DFT results

The Hf$_{Ta}$ defect in tetragonal Mg$_3$Pd$_4$Ta (space group P4/mmm) (substituted fraction x = 1/4) was studied in DFT (r2SCAN), where its cell length a equals 2.977 angstrom, its cell parameter along the c axis equals 14.29 angstrom, its average bond length at the dopant site (12 nearest neighbors) equals 2.884 angstrom and its volumetric strain based on volume per atom equals 0.649 %.

Within DFT (r2SCAN), tetragonal Au$_3$Ca$_2$Ga$_4$In (space group P$\bar{4}$m2) is found to have a cell length a of 4.311 angstrom and a cell parameter along the c axis of 11.18 angstrom.

monoclinic BaFSbSe$_2$ (space group P2$_1$/c) was studied in r2SCAN+D3(BJ), where its cell length a equals 14.18 angstrom, its unit cell dimension b equals 6.287 angstrom and its cell parameter along the c axis equals 6.208 angstrom.

Within DFT (r2SCAN), Si substituting for Al (site 2 of 2) in ScAlN2 (space group P2/m) (1 in 6) is found to have a cell length a of 5.262 angstrom, a unit cell dimension b of 3.007 angstrom, a cell parameter along the c axis of 7.387 angstrom, an average bond length at the dopant site (6 nearest neighbors) of 1.990 angstrom and a volumetric strain based on volume per atom of -1.460 %.

A (100) surface slab of BPt (≈8-Å-thick layer) was studied in DFT (PBEsol), where its cell length a equals 3.796 angstrom, its unit cell dimension b equals 7.520 angstrom, its average distance from each atom to its closest neighbor equals 1.895 angstrom and its z$_{max}$ − z$_{min}$ of the atomic positions equals 5.601 angstrom.

Within DFT (r2SCAN), the Ni$_{Mo}$ defect in WC-type CMo (substituted fraction x = 1/18) is found to have a cell length a of 2.908 angstrom, a cell parameter along the c axis of 2.805 angstrom, an average bond length at the dopant site (6 nearest neighbors) of 2.235 angstrom and a volumetric strain based on volume per atom of -0.653 %.

trigonal CoH$_6$K$_2$Mg (space group P$\bar{3}$) was studied in DFT (r2SCAN), where its cell length a equals 5.769 angstrom and its cell parameter along the c axis equals 4.820 angstrom.

Within DFT (PBEsol), tetragonal KMnTe$_2$ (space group I$\bar{4}$m2) is found to have a cell length a of 4.265 angstrom, a cell parameter along the c axis of 13.80 angstrom, a theoretical density of 4.621 g cm⁻³, an average distance from each atom to its closest neighbor of 2.844 angstrom and a minimum distance between any two atoms of 2.590 angstrom.

Within hybrid DFT (HSE06), the As$_{N}$ defect (2-fold site) in orthorhombic CaN$_6$ (space group Fddd) (substituted fraction x = 1/36) is found to have a cell length a of 6.004 angstrom, a unit cell dimension b of 11.14 angstrom, a cell parameter along the c axis of 11.52 angstrom, an average bond length at the dopant site (2 nearest neighbors) of 1.624 angstrom and a volumetric strain based on volume per atom of 2.319 %.

Ru substituting for Ge in orthorhombic CuGeO3 (space group Pmma) (12.5% Ru) was studied in r2SCAN+rVV10 (remark: not the ground state), where its cell length a equals 8.173 angstrom, its unit cell dimension b equals 2.945 angstrom, its cell parameter along the c axis equals 4.842 angstrom, its average bond length at the dopant site (4 nearest neighbors) equals 1.881 angstrom and its volumetric strain based on volume per atom equals 0.051 %.

Within DFT (r2SCAN), the H$_{O}$ defect in cubic O$_3$Re (substituted fraction x = 1/24) is found to have a cell length a of 3.745 angstrom, an average bond length at the dopant site (2 nearest neighbors) of 1.905 angstrom and a volumetric strain based on volume per atom of -0.147 %.

The B$_{C}$ defect (site 2 of 4) in rhombohedral C$_7$MoNb$_4$Ta$_2$ (space group R$\bar{3}$m) (4.76% B doping) was studied in DFT (r2SCAN), where its cell length a equals 3.159 angstrom, its cell parameter along the c axis equals 54.08 angstrom, its average bond length at the dopant site (6 nearest neighbors) equals 2.250 angstrom and its volumetric strain based on volume per atom equals 0.410 %.

Within DFT (r2SCAN), the As$_{Co}$ defect in tetragonal CoTa$_2$ (space group I4/mcm) (substituted fraction x = 1/8) is found to have a cell length a of 6.114 angstrom, a cell parameter along the c axis of 4.977 angstrom, an average bond length at the dopant site (10 nearest neighbors) of 2.645 angstrom and a volumetric strain based on volume per atom of 1.380 %.

The C$_{B}$ defect (site 2 of 6) in monoclinic B$_{20}$Na$_3$ (space group P2/m) (substituted fraction x = 1/40) was studied in DFT (r2SCAN), where its cell length a equals 5.680 angstrom, its unit cell dimension b equals 4.078 angstrom, its cell parameter along the c axis equals 9.725 angstrom, its average bond length at the dopant site (5 nearest neighbors) equals 1.664 angstrom and its volumetric strain based on volume per atom equals -1.265 %.

tetragonal Co$_5$Nb$_4$Sb$_5$ (space group I$\bar{4}$) was studied in DFT (PBEsol), where its cell length a equals 9.218 angstrom and its cell parameter along the c axis equals 5.883 angstrom.

Within hybrid DFT (HSE06), monoclinic AlBiCa$_2$O$_6$ (space group P2$_1$/c) is found to have a cell length a of 5.427 angstrom, a unit cell dimension b of 5.548 angstrom, a cell parameter along the c axis of 9.426 angstrom, a theoretical density of 5.876 g cm⁻³, an average distance from each atom to its closest neighbor of 2.025 angstrom and a β (conventional cell) of 124.8 degrees.

Within hybrid DFT (HSE06), the Hf$_{Ta}$ defect (site 2 of 2) in hexagonal O$_{11}$SrTa$_4$ (space group P6$_3$22) (substituted fraction x = 1/8) is found to have a cell length a of 6.331 angstrom, a cell parameter along the c axis of 12.33 angstrom, an average bond length at the dopant site (6 nearest neighbors) of 2.082 angstrom and a volumetric strain based on volume per atom of 2.103 %.

The Sn$_{Si}$ defect in tetragonal Ba$_2$MgO$_7$Si$_2$ (substituted fraction x = 1/8) was studied in hybrid DFT (HSE06), where its cell length a equals 8.262 angstrom, its cell parameter along the c axis equals 5.481 angstrom, its average bond length at the dopant site (4 nearest neighbors) equals 1.938 angstrom and its volumetric strain based on volume per atom equals 2.227 %.

Ge substituting for Ga (site 3 of 4) in Ga4Al3N5P2 (space group Cm) (1 in 8) was studied in DFT (r2SCAN), where its cell length a equals 24.65 angstrom, its unit cell dimension b equals 3.352 angstrom, its cell parameter along the c axis equals 4.580 angstrom, its average bond length at the dopant site (4 nearest neighbors) equals 1.924 angstrom and its volumetric strain based on volume per atom equals 0.154 %.

monoclinic AsIn$_6$P$_5$ (space group Pm) was studied in DFT (r2SCAN), where its cell length a equals 7.276 angstrom, its unit cell dimension b equals 4.201 angstrom and its cell parameter along the c axis equals 10.28 angstrom.

Within DFT (r2SCAN), tetragonal AuCaF$_4$ (space group I4/mcm) is found to have a cell length a of 5.533 angstrom and a cell parameter along the c axis of 11.07 angstrom.

orthorhombic AuCaPd$_3$ (space group Imma) was studied in DFT (r2SCAN), where its cell length a equals 5.287 angstrom, its unit cell dimension b equals 7.447 angstrom and its cell parameter along the c axis equals 9.490 angstrom.

Within DFT (r2SCAN), orthorhombic Ca$_2$GaGe$_4$Zn$_3$ (space group C222) is found to have a cell length a of 6.146 angstrom, a unit cell dimension b of 6.153 angstrom and a cell parameter along the c axis of 10.37 angstrom.

The S$_{B}$ defect (10-fold site) in orthorhombic B$_3$Mo$_5$ (space group Fmmm) (substituted fraction x = 1/12) was studied in DFT (r2SCAN), where its cell length a equals 8.344 angstrom, its unit cell dimension b equals 8.343 angstrom, its cell parameter along the c axis equals 10.93 angstrom, its average bond length at the dopant site (10 nearest neighbors) equals 2.579 angstrom and its volumetric strain based on volume per atom equals 1.250 %.